Calculated properties

| Crystal | Space group | Method | Result |
|---|---|---|---|
| SbBr$_{4}$ | Fd$\bar{3}$m | r²SCAN+rVV10 | spin polarisation of the current, negative for the minority spin 0.00 %; root-mean-square Fermi velocity 3.54 10⁵ m/s; lowest plasma frequency of any direction 2.24 eV; resistivity times mean free path 34.9 10⁻¹⁶ Ω m²; resistivity times mean free path, along the best axis 34.9 10⁻¹⁶ Ω m²; resistivity times mean free path, along the worst axis 34.9 10⁻¹⁶ Ω m² |
| L12 Cu$_{3}$Zn | - | r2SCAN | spin polarisation of the current, negative for the minority spin 0.00 %; lowest plasma frequency of any direction 9.14 eV; highest plasma frequency of any direction 9.14 eV; resistivity times mean free path 7.0 10⁻¹⁶ Ω m²; resistivity times mean free path, along the best axis 7.0 10⁻¹⁶ Ω m²; resistivity times mean free path, along the worst axis 7.0 10⁻¹⁶ Ω m² |
| KAu11Ga20 | P-3m1 | r²SCAN+rVV10 | spin polarisation of the current, negative for the minority spin 0.00 %; root-mean-square Fermi velocity 8.37 10⁵ m/s; lowest plasma frequency of any direction 0.88 eV; resistivity times mean free path 18.6 10⁻¹⁶ Ω m²; resistivity times mean free path, along the best axis 12.6 10⁻¹⁶ Ω m²; resistivity times mean free path, along the worst axis 415.9 10⁻¹⁶ Ω m² |
| Ag$_{2}$HgZn$_{2}$ intermetallic | P4/mbm | r²SCAN+rVV10 | spin polarisation of the current, negative for the minority spin 0.00 %; root-mean-square Fermi velocity 11.50 10⁵ m/s; lowest plasma frequency of any direction 6.03 eV; resistivity times mean free path 16.3 10⁻¹⁶ Ω m²; resistivity times mean free path, along the best axis 15.0 10⁻¹⁶ Ω m²; resistivity times mean free path, along the worst axis 16.9 10⁻¹⁶ Ω m² |
| copper disulphide (CuS$_{2}$) | R3m | r2SCAN | spin polarisation of the current, negative for the minority spin 0.00 %; lowest plasma frequency of any direction 3.67 eV; highest plasma frequency of any direction 4.13 eV; resistivity times mean free path 15.5 10⁻¹⁶ Ω m²; resistivity times mean free path, along the best axis 14.7 10⁻¹⁶ Ω m²; resistivity times mean free path, along the worst axis 17.3 10⁻¹⁶ Ω m² |
| AlB2-type magnesium diboride | P6/mmm | r2SCAN | spin polarisation of the current, negative for the minority spin 0.00 %; lowest plasma frequency of any direction 6.74 eV; highest plasma frequency of any direction 7.29 eV; resistivity times mean free path 9.3 10⁻¹⁶ Ω m²; resistivity times mean free path, along the best axis 8.6 10⁻¹⁶ Ω m²; resistivity times mean free path, along the worst axis 11.2 10⁻¹⁶ Ω m² |
| Ta2Tl2CS2 | R-3m | r2SCAN | spin polarisation of the current, negative for the minority spin 0.00 %; lowest plasma frequency of any direction 2.38 eV; highest plasma frequency of any direction 6.57 eV; resistivity times mean free path 15.4 10⁻¹⁶ Ω m²; resistivity times mean free path, along the best axis 11.3 10⁻¹⁶ Ω m²; resistivity times mean free path, along the worst axis 56.9 10⁻¹⁶ Ω m² |
| AgZn3 | P-6m2 | r2SCAN | spin polarisation of the current, negative for the minority spin 0.00 %; lowest plasma frequency of any direction 7.79 eV; highest plasma frequency of any direction 8.30 eV; resistivity times mean free path 10.5 10⁻¹⁶ Ω m²; resistivity times mean free path, along the best axis 10.3 10⁻¹⁶ Ω m²; resistivity times mean free path, along the worst axis 11.0 10⁻¹⁶ Ω m² |